formula  space group  method  remark  result
Cd₃SnTe₄  No. 121  MGGAC  -  mh* (harmonic average over directions) 0.663 m_e
C₅GeSi₄  No. 160  LDA  -  mh* (harmonic average over directions) 0.527 m_e
GaInS₂Se  No. 36  rVV10  -  mh* (harmonic average over directions) 0.734 m_e; Hill-averaged shear modulus GH 18.77 GPa; E_VRH 48.36 GPa; Poisson's ratio (Voigt–Reuss–Hill average) 0.288
CaF₆Si  No. 225  r2SCAN  doubtful  mh* (harmonic average over directions) 4.828 m_e
Ge₆S₂SeTe₃  No. 8  PBEsol  doubtful  mh* (harmonic average over directions) 0.092 m_e
RbMgInF4  I4mm  TASK  -  mh* (harmonic average over directions) 1.200 m_e
ScBiAs2O8  Pnc2  GAM  -  mh* (harmonic average over directions) 0.975 m_e
Li₂MgSe₄Si  No. 31  r2SCAN  doubtful  mh* (harmonic average over directions) 1.263 m_e
LiRhS₂  No. 164  PBEsol  -  mh* (harmonic average over directions) 1.141 m_e; Hill-averaged shear modulus GH 41.55 GPa; E_VRH 105.5 GPa; single-crystal elastic constant C11 177.1 GPa; single-crystal elastic constant C12 63.41 GPa
Ca₂SrTe₃  No. 164  r2SCAN  -  mh* (harmonic average over directions) 0.361 m_e
SrCaS4  P2/c  PBEsol  -  mh* (harmonic average over directions) 0.587 m_e; Hill-averaged shear modulus GH 18.67 GPa; E_VRH 49.50 GPa; Poisson's ratio (Voigt–Reuss–Hill average) 0.326; speed of sound (longitudinal, polycrystalline) 4.921 km s⁻¹
Ge2SSe3  C2  LDA  -  mh* (harmonic average over directions) 0.372 m_e
Na2SrBiF  P4/mmm  LDA  doubtful: the gap is so narrow that the bands may be inverted  mh* (harmonic average over directions) 0.205 m_e
NO₂SrTa  No. 99  MS0  doubtful  mh* (harmonic average over directions) 0.580 m_e
C₃Zn₂  No. 12  r2SCAN  -  mh* (harmonic average over directions) 0.508 m_e
Ag₂BaS₂SnTe₂  No. 5  PBEsol  -  mh* (harmonic average over directions) 0.737 m_e